DFT results

r²SCAN+rVV10//rev-vdW-DF2 run on HCOOH* dissociation to HCOO* and H* on the Mo(110) surface at a Cp precoverage of 2.3 nm⁻², supercell area of 1.75 nm² (remark: the same calculation in rev-vdW-DF2 missed its lab check on clean surfaces' barriers) finished: intrinsic activation energy of the surface step, from the adsorbed reactant = 0.45 eV, activation barrier for the back reaction starting from separately adsorbed products = 1.88 eV
rev-vdW-DF2 run on surface reaction cyclo[C(C)CCC(C)CHCH](a) → CCCHCHC(C)CC(a) on the Ru(10-15) facet (remark: this method missed its lab check) finished: intrinsic activation energy of the surface step, from the adsorbed reactant = 1.17 eV